Simulation summary

Ti3Zn (I4/mmm) by HSE06 → formation energy -0.05 eV per atom
Sc3Sb2Te (P-3m1) by PBEsol → formation energy -1.08 eV per atom
InGa3Al2As6 (Pmm2) by LDA → formation energy -0.34 eV per atom
BaZn4Si3 (P4/mmm) by PBEsol → formation energy -0.20 eV per atom